According to a collision-limit estimate on CCSD(T)//PBE0-D3(BJ), the gas-phase reaction ZnMePh → ZnMe + Ph (remark: not checked against measurements) has a log10 of the upper-bound first-order rate constant (s⁻¹) in the high-pressure limit at 200 °C of -21.7, a log10 of the upper-bound first-order rate constant (s⁻¹) in the high-pressure limit at 300 °C of -14.7 and a log10 of the upper-bound first-order rate constant (s⁻¹) in the high-pressure limit at 400 °C of -9.8.
According to a collision-limit estimate on ωB97M(2)//PBE0-D3(BJ), the gas-phase reaction [RhCl(CO)2]2 → 2 RhCl(CO)2 (remark: not checked against measurements) has a log10 of the upper-bound first-order rate constant (s⁻¹) in the high-pressure limit at 200 °C of -10.3, a log10 of the upper-bound first-order rate constant (s⁻¹) in the high-pressure limit at 300 °C of -5.0 and a log10 of the upper-bound first-order rate constant (s⁻¹) in the high-pressure limit at 400 °C of -1.3.
At the level of a collision-limit estimate on PBE0-D3(BJ), the gas-phase reaction Hf(OMe)4 → Hf(OMe)3 + OMe (remark: not checked against measurements) shows a log10 of the upper-bound first-order rate constant (s⁻¹) in the high-pressure limit at 200 °C of -31.0, a log10 of the upper-bound first-order rate constant (s⁻¹) in the high-pressure limit at 300 °C of -22.0 and a log10 of the upper-bound first-order rate constant (s⁻¹) in the high-pressure limit at 400 °C of -15.7.
At the level of a collision-limit estimate on CCSD(T)//PBE0-D3(BJ), the gas-phase reaction [Hf(SiH3)4]2 → 2 Hf(SiH3)4 (remark: not checked against measurements) shows a log10 of the upper-bound first-order rate constant (s⁻¹) in the high-pressure limit at 200 °C of -24.9, a log10 of the upper-bound first-order rate constant (s⁻¹) in the high-pressure limit at 300 °C of -16.3 and a log10 of the upper-bound first-order rate constant (s⁻¹) in the high-pressure limit at 400 °C of -10.2.
At the level of a collision-limit estimate on r2SCAN-D4//PBE0-D3(BJ), the gas-phase reaction Ti(OMe)3(OEt) → Ti(OMe)3 + OEt (remark: not checked against measurements) shows a log10 of the upper-bound first-order rate constant (s⁻¹) in the high-pressure limit at 200 °C of -23.1, a log10 of the upper-bound first-order rate constant (s⁻¹) in the high-pressure limit at 300 °C of -15.5 and a log10 of the upper-bound first-order rate constant (s⁻¹) in the high-pressure limit at 400 °C of -10.1.
According to a collision-limit estimate on ωB97M(2)//PBE0-D3(BJ), the gas-phase reaction [GaMe2(OAc)]2 → 2 GaMe2(OAc) (remark: not checked against measurements) has a log10 of the upper-bound first-order rate constant (s⁻¹) in the high-pressure limit at 200 °C of 10.8 and a log10 of the upper-bound first-order rate constant (s⁻¹) in the high-pressure limit at 300 °C of 12.2.
At the level of a collision-limit estimate on CCSD(T)//PBE0-D3(BJ), the gas-phase reaction VCl3(NH2) → VCl3 + NH2 (remark: not checked against measurements; the program warned about an electronic state) shows a log10 of the upper-bound first-order rate constant (s⁻¹) in the high-pressure limit at 200 °C of -14.7, a log10 of the upper-bound first-order rate constant (s⁻¹) in the high-pressure limit at 300 °C of -9.1 and a log10 of the upper-bound first-order rate constant (s⁻¹) in the high-pressure limit at 400 °C of -5.1.
According to a collision-limit estimate on CCSD(T)//PBE0-D3(BJ), the gas-phase reaction Ta(CF3)F4 → Ta(CF3)F3 + F (remark: not checked against measurements) has a log10 of the upper-bound first-order rate constant (s⁻¹) in the high-pressure limit at 200 °C of -46.8, a log10 of the upper-bound first-order rate constant (s⁻¹) in the high-pressure limit at 300 °C of -35.7 and a log10 of the upper-bound first-order rate constant (s⁻¹) in the high-pressure limit at 400 °C of -27.8.
At the level of a collision-limit estimate on PBE0-D3(BJ), the gas-phase reaction BMe2(SiH3) → BMe(SiH3) + Me (remark: not checked against measurements) shows a log10 of the upper-bound first-order rate constant (s⁻¹) in the high-pressure limit at 200 °C of -26.4, a log10 of the upper-bound first-order rate constant (s⁻¹) in the high-pressure limit at 300 °C of -18.5 and a log10 of the upper-bound first-order rate constant (s⁻¹) in the high-pressure limit at 400 °C of -13.0.
At the level of a collision-limit estimate on PBE0-D3(BJ), the gas-phase reaction W(PF3)3 → W(PF3)2 + PF3 (remark: not checked against measurements) shows a log10 of the upper-bound first-order rate constant (s⁻¹) in the high-pressure limit at 200 °C of -10.8, a log10 of the upper-bound first-order rate constant (s⁻¹) in the high-pressure limit at 300 °C of -5.3 and a log10 of the upper-bound first-order rate constant (s⁻¹) in the high-pressure limit at 400 °C of -1.4.
According to a collision-limit estimate on r2SCAN-D4//PBE0-D3(BJ), the gas-phase reaction Hf(SiH3)4 → Hf(SiH3)3 + SiH3 (remark: not checked against measurements) has a log10 of the upper-bound first-order rate constant (s⁻¹) in the high-pressure limit at 400 °C of -0.1.
According to a collision-limit estimate on CCSD(T)//PBE0-D3(BJ), the gas-phase reaction Re(CF3)(CO)5 → Re(CO)5 + CF3 (remark: not checked against measurements) has a log10 of the upper-bound first-order rate constant (s⁻¹) in the high-pressure limit at 200 °C of -13.0, a log10 of the upper-bound first-order rate constant (s⁻¹) in the high-pressure limit at 300 °C of -7.4 and a log10 of the upper-bound first-order rate constant (s⁻¹) in the high-pressure limit at 400 °C of -3.4.